First-principles data

1. FeCl2F (Pnna): r²SCAN+U electrons per atom (filled shells, Fe 3d) 5.7, band centre from the valence band top (filled shells, Fe 3d) -6.16 eV, electrons per atom (filled shells, Cl 3p) 5.5, band centre from the valence band top (filled shells, Cl 3p) -1.87 eV, electrons per atom (filled shells, F 2p) 5.7, band centre from the valence band top (filled shells, F 2p) -3.89 eV
2. AuSnTe (P213): r²SCAN+rVV10 plasma frequency 3.09 eV, rms Fermi velocity 4.82 ×10⁵ m/s, resistivity times mean free path 28.5 ×10⁻¹⁶ Ω m²
3. Lu2CBr2 (P-3m1): r²SCAN+rVV10 energy of formation -1.55 eV/atom
4. CaNi3As2 (C2/m): DFT-r2SCAN permittivity at 633 nm (ε1) -1.3, permittivity at 633 nm (ε2) 13
5. PtGe2 (P21/c): DFT-r2SCAN unscreened plasma energy of free electrons 4.92 eV, least unscreened plasma energy over polarisations 4.11 eV, lowest plasmon 18.01 eV, plasmonic quality −ε1/ε2 at 633 nm 0.04, sunlight absorbed by an opaque piece 40 %, daylight through a 10 nm film 31 %
6. Sc4RhAu2Zn (R-3m): DFT-r2SCAN mean Bader basin volume (Sc) 11.1 Å³, mean Bader basin volume (Rh) 26.1 Å³, mean Bader basin volume (Au) 28.4 Å³, mean Bader basin volume (Zn) 20.8 Å³
7. GdNi2O4 (C2/c): r²SCAN+U electrons per atom (filled shells, O 2p) 5.0, band centre from the valence band top (filled shells, O 2p) -2.95 eV
8. MnCO3 (P2/c): r²SCAN+U shifted to the HSE06 gap refractive index at 589 nm (at 30° from c) 1.61, refractive index at 589 nm (along b) 1.81, refractive index at 589 nm (at 46° from a) 1.84; vs measured: MnCO3 (rhodochrosite, R-3c): refractive index 1.816 (at 589 nm, in the basal plane)
9. K2NiSnO4 (C2): r²SCAN+U net moment 0.25 μB/atom
10. CaScPt2Zn (I-4m2): DFT-r2SCAN mean Bader basin volume (Ca) 14.0 Å³, mean Bader basin volume (Sc) 11.1 Å³, mean Bader basin volume (Pt) 29.7 Å³, mean Bader basin volume (Zn) 16.3 Å³
11. CsNaHgTe2 (I-4m2): r²SCAN+rVV10 nearest neighbours (Hg–Te) 2.96 Å, nearest neighbours (Na–Te) 2.96 Å, nearest neighbours (Cs–Te) 3.98 Å
12. Li2HgHfF8 (I-4): DFT-HSE06 calculated least direct gap 6.29 eV, calculated band gap with spin-orbit coupling 5.88 eV, calculated least direct gap with spin-orbit coupling 6.08 eV
13. Ag5Mg3F12 (P-62m): DFT-r2SCAN net moment 0.05 μB/atom
14. PdGa6Ge2 (P-62m): DFT-r2SCAN interband ε2 (3 eV) 14, interband ε2 (5 eV) 4.6
15. Y3Zr3TaN8 (R-3m): DFT-r2SCAN states at the Fermi level per eV per atom of its element (Y 4d) 0.24, states at the Fermi level per eV per atom of its element (Zr 4d) 0.35, states at the Fermi level per eV per atom of its element (Ta 5d) 0.13, states at the Fermi level per eV per atom of its element (N 2p) 0.057
16. SrLaCu4 (Pmmm): DFT-r2SCAN bulk modulus 60 GPa
17. La2Pt2SbP (P3m1), 121Sb Mössbauer spectrum: DFT-r2SCAN isomer shift against InSb (Sb) 2.26 mm/s, quadrupole coupling (Sb) 2.78 mm/s, field gradient Vzz (Sb) -6.35 ×10²¹ V/m², field gradient's asymmetry (Sb) 0.00
18. Sr4ZnTi3O12 (Im-3m): DFT-r2SCAN mean Bader basin volume (Sr) 15.7 Å³, mean Bader basin volume (Zn) 7.6 Å³, mean Bader basin volume (Ti) 6.6 Å³, mean Bader basin volume (O) 12.6 Å³
19. Zn2(O2)F4 (C2/m): r²SCAN+rVV10 mean electron mass 6.60 m_e
20. Rb2CaTa2O7 (I4/mmm): DFT-r2SCAN quadrupole coupling size (Ca) 0.229 MHz, highest NQR line (Ca) 0.049 MHz, field gradient Vzz (Ta) -26.6 ×10²¹ V/m², field gradient's asymmetry (Ta) 0.00, quadrupole coupling size (Ta) 2037 MHz, highest NQR line (Ta) 436 MHz
21. K11Mn4O16 (I-42m): r²SCAN+U magnetisation 0.15 T, spin polarisation at Fermi level 100 %
22. C26H18Cl6FeN10S2 (P-1): r²SCAN+rVV10 mean Bader charge (Fe) 1.36 e, mean Bader charge (C) 0.24 e, mean Bader charge (N) -0.88 e, mean Bader charge (H) 0.11 e, mean Bader charge (S) 0.16 e, mean Bader charge (Cl) -0.18 e
23. YMnSi (P4/nmm): r²SCAN + SOC magnetic anisotropy constant 0.33 MJ/m³, magnetic anisotropy energy 0.12 meV per magnetic atom
24. HgNp2Cl6 (C2/m): r²SCAN+rVV10 electron density of states mass 22 m_e, effective density of conduction states at 300 K 2.6e+21 per cm³, distance to the next conduction band of its spin 0.07 eV, hole density of states mass 28 m_e, effective density of valence states at 300 K 3.7e+21 per cm³, distance to the next valence band of its spin 0.00 eV